Computed values

compound	system	theory	remark	energy released on adsorbing a free atom from vacuum (positive if exothermic) [eV]
individual Rh atom on the (110) surface of Mo	without surface reaction	DFT-PBEsol	the same calculation in r2SCAN+rVV10 missed its lab check	6.79
Sn_1 on clean GaN(101̄0)	without surface reaction	HSE06+D3(BJ)//r2SCAN+rVV10	the same calculation in r2SCAN+rVV10 missed its lab check	2.94
single Ru adatom on Si(111), with one CH3 on each top Si atom	without surface reaction	DFT-PBEsol	the same calculation in r2SCAN+rVV10 missed its lab check; may include a change of the surface itself; an atom lies within the surface	6.27
single Rh adatom on bare C54-TiSi2(001)	adsorbate–surface reactions permitted	r2SCAN+rVV10	this method missed its lab check; may include a change of the surface itself; it reacts with the surface, and a lower structure may well be missing; the thin slab distorts; the surface is metastable, as it has a lower form	7.08
individual molybdenum atom on a bare (010)-oriented alpha-MoO₃ substrate	without surface reaction	r2SCAN+rVV10	this method missed its lab check	4.82
Pd_1 on clean AlN(101̄0)	without surface reaction	DFT-PBEsol	the same calculation in r2SCAN+rVV10 missed its lab check	3.06
isolated Ag adatom on TiN(111) with F adsorbed at full coverage on the would-be N sites of the next layer	without surface reaction	r2SCAN+rVV10	this method missed its lab check; an idealized termination	0.21
individual Zn atom on the (110) surface of W	without surface reaction	DFT-PBEsol	the same calculation in r2SCAN+rVV10 missed its lab check	1.83
single Rh adatom on hydroxylated α-Al2O3(0001), with 15.3 bridging OH per nm²	without surface reaction	HSE06+D3(BJ)//r2SCAN+rVV10	the same calculation in r2SCAN+rVV10 missed its lab check	1.06
a single Ru adatom on Pt(111)	unreacted with the surface	DFT-PBEsol	the same calculation in r2SCAN+rVV10 missed its lab check	5.27
a single Ru adatom on α-cristobalite SiO2(101) with 4.9 Si-H per nm²	including any reaction with the surface	DFT-PBEsol	the same calculation in r2SCAN+rVV10 missed its lab check; it reacts with the surface, and a lower structure may well be missing	2.94
single Ru adatom on Si0.5Ge0.5(100)-(2×1), with one H on each dimer atom	adsorbate–surface reactions permitted	r2SCAN+rVV10	this method missed its lab check; an atom lies within the surface; it reacts with the surface, and a lower structure may well be missing	4.12
single Ru atom adsorbed on the pristine β-Mo₂N(001) surface	without surface reaction	RPBE	the same calculation in r2SCAN+rVV10 missed its lab check; rests on an intact structure that is metastable against reacting with the surface	4.50
single Cu adatom on β-Si3N4(0001) with 6.0 Si-H and 6.0 NH per nm²	without surface reaction	DFT-PBEsol	the same calculation in r2SCAN+rVV10 missed its lab check	0.94
single Au atom adsorbed on Ru(0001) with a monolayer of H in the fcc hollow sites	without surface reaction	DFT-PBEsol	the same calculation in r2SCAN+rVV10 missed its lab check; rests on an intact structure that is metastable against reacting with the surface	2.27
a single Ag adatom on Cu(100)	unreacted with the surface	RPBE	the same calculation in r2SCAN+rVV10 missed its lab check	1.89